Task: estimate the PBEsol on HSE06 geometries result for platinum in an interstitial position in zinc blende GaAs (charge +1, spin 1/2, about C1 symmetry, nucleus: As with 4 Ga at 2.45 to 2.46 Å, 3.77 Å from the atom with the most spin) (remark: rough, as it's sensitive to the k-mesh).
Answer: C_Q(⁷⁵As) 7.09 MHz